r²SCAN gives NaCr2S4 in P2/m a net magnetization of 0.72 Bohr magnetons per atom.